DFT results

When V_O^{0} (site 1 of 3) in Ti4CO5 in P-1 (supercell size: 30 atoms, reference: pure elements) is calculated with r²SCAN, the defect formation enthalpy ΔHf is 5.64 eV.